Computed values

gaseous SO2Cl2, name: sulfuryl chloride by ωB97X-D3(BJ) -> zero-point energy 0.349 eV, lowest harmonic wavenumber 216 cm-1, highest harmonic wavenumber 1487 cm-1
polar orthorhombic HfO2 (space group Pca2_1) with 3.12% of the cations replaced by V and 1.56% of the anions replaced by N, cell and ions relaxed to zero stress, single Hf31VO63N SQS cell by DFT-LDA -> mean static permittivity (at fixed strain) 22.2, static permittivity along the long axis a (at fixed strain) 19.7, static permittivity along b (at fixed strain) 24.4, static permittivity along the polar axis c (at fixed strain) 22.4
water attack facilitated by H3PO4(aq) on the SiN_x model cluster Si(NHSiH3)2(NH2)-NHSiH3 with rupture of the Si–N bond, associative pathway, 3 additional explicit waters, etchant concentration 1 mol/L by PBE0-D3(BJ)/SMD//B3LYP-D4 (remark: this method missed its lab check; the change with temperature is unreliable; probably overstates the barrier, as another protonated group would leave first; another path, with a much lower barrier, may be taken instead; ωB97M-V's Si-N barriers are far below those from measured etch rates) -> log10 of the Eyring rate per bond in s⁻¹ (80 °C, 1 mol/L of etchant) 4.6, log10 of the Eyring rate per bond in s⁻¹ (160 °C, 1 mol/L of etchant) 5.5
the aqueous cleavage of the B-N bond of B(NH2)(OH)-NHB(NH2)2 (a cluster model of boron nitride) by OH⁻, 3 further explicit waters, etchant at 1 mol/L, associative path by PBE0-D3(BJ)/SMD//B3LYP-D4 (remark: this method missed its lab check; the change with temperature is unreliable) -> log10 of the Eyring rate per bond in s⁻¹ (80 °C, 1 mol/L of etchant) -1.5
Mo(110) with no preadsorbed species, band of the rock of CH2 bonded to C and S (mixed with the rock of CH3 bonded to C; one mode per cell) at the reacting site after the step EtSH → SEt* + H* (EtSH dissociates at a bond to H), lateral cell size 1.1 nm² by GGA-PBEsol (remark: such values missed their lab check in r2SCAN+rVV10; the product may have lower forms) -> harmonic wavenumber 728 cm-1
IrSi [Pnma], randomly placed interstitial O atoms, 6.0 per 100 lattice sites, atoms at rest, averaged over directions by PBEsol + Kubo-Greenwood (remark: not checked against measurements; the true value may be far higher, owing to localization; part may come from the host's own distortion) -> residual resistivity 285 μΩ cm, residual resistivity per defect concentration 48 μΩ cm per % of sites
Cl loss from adsorbed SiCl2 to give SiCl* and Cl* on the Co/Si termination of CoSi(100) after preadsorption of 10.2 O atoms nm⁻², simulation cell of 1.17 nm² in the surface plane by RPBE//rev-vdW-DF2 (remark: the surface itself rearranges; the layer rearranges into a lower form than its reference; an adsorbed state may be short-lived; the layer has a lower arrangement that the search missed; the saddle has no imaginary mode on a rigid slab; may include a further rebuilding of the surface) -> reverse activation barrier from the separately adsorbed products 1.02 eV
pristine am-InGaZnO4 surface, C atom (bonded to H and 2 C; one of 5 alike) of intact adsorbed aniline, coverage = 0.86/nm2 by r2SCAN on r2SCAN+rVV10 geometries (remark: one small patch, and a learned potential made the glass) -> Bader charge of C (ground state) 0.01 e, Bader charge of C (with the core hole, counting its charge) -1.28 e, adsorbate's gain of Bader electrons with the core hole (which overstates the charge transfer) 0.14, range of the initial-state C 1s shifts over the like atoms (highest less lowest) 0.22 eV
neutral Si atom interacting with a neutral Sc atom in vacuum, pair energy minus the sum of the isolated-atom energies, lowest state found by scalar-relativistic MP2 (remark: not checked against measurements) -> interaction energy (1.6 Å apart) 4.689 eV, interaction energy (1.8 Å apart) 0.840 eV, interaction energy (2 Å apart) -0.761 eV, interaction energy (2.2 Å apart) -1.233 eV
perovskite (CaTiO3)_8 containing 1 substitutional Sn at Ti positions, P1, zero stress by r2SCAN+rVV10 (remark: not checked against measurements) -> effective coordination number of Ti 5.9, largest displacement of Ti from its ideal site 0.07 Å, mean bond length of Sn 2.034 Å, shortest bond of Sn 2.030 Å, effective coordination number of Sn 6, largest displacement of Sn from its ideal site 0.00 Å
ordinary near-interface As–As bond in Al2O3/In0.5Ga0.5As(001) (As-terminated substrate), 1.2 Å into the In0.5Ga0.5As from interface 2, the lower As-terminated (001) face of In0.5Ga0.5As against Al2O3, total charge 0, reaction: As-As + H2 → As-H + H-As by r²SCAN (remark: one path at one site in one model; a higher saddle may be missing; more than one step, with one saddle converged; not checked against measurements) -> forward barrier 0.87 eV, reverse barrier 0.95 eV
bare MgO(100) surface, surface Mg atom (bonded to H and 5 O; level with the adsorbate-free surface's top heavy atom; one of 2 alike) beside intact adsorbed SiH3(NiPr2), coverage = 0.71/nm2 by HSE06 ΔSCF on r2SCAN+rVV10 geometries (remark: its lab check passed, but had no case like this; its calibration, in a metal, may not carry over) -> core-level Mg 2p3/2 binding energy (from the vacuum level of the adsorbate-free surface, calibrated to one measured line) 53.63 eV